Crystal & Space group & Case & Method & Remark & Result \\
\hline
reaction SiH3CH3* → CH3* + SiH3* on Si-terminated IrSi(011) (axes b < a < c) precovered with 4.4 PF3 per nm² & - & simulation cell of 1.57 nm² in the surface plane & harmonic transition-state theory on r²SCAN+rVV10//rev-vdW-DF2 & the same calculation in rev-vdW-DF2 missed its lab check on clean surfaces' barriers; an adsorbed state may be short-lived & log10(k$_{rev}$/s⁻¹) at 300 °C, per site at unit coverages -9.2 \\
β-Ga$_{2}$O$_{3}$ & C2/m, No. 12 & native oxygen interstitial paired with an indium substitutional on gallium, charge -1, spin 1/2, on the Ga site with 6 O at a mean 2.00 Å, about C1 symmetry, nucleus: O with 3 Ga at 1.86 to 1.92 Å, 2.15 Å from the atom with the most spin & r²SCAN on HSE06 geometries & this charge is never the stable one & oxygen-17 quadrupole coupling constant (QCC) 3.56 MHz; Voronoi spin population of the atom 0.180 electrons \\
amorphous ternary oxide containing indium and zinc in a mole ratio of 1 to 1 & - & O atom (bonded to 2 In and 1 Zn at 1.98 to 2.06 Å), pristine, quenched model 7 & r2SCAN & such values missed their lab check; a learned potential made the glass & ¹⁷O quadrupole coupling constant (C_Q) 5.42 MHz; electric field gradient asymmetry parameter 0.86 \\
gaseous BMe2(NiPr2) & - & name: (diisopropylamino)dimethylborane & r²SCAN-D4//ωB97X-D3(BJ) & this method's mean absolute error is over its lab check's limit & ionization energy without geometry relaxation 8.30 eV \\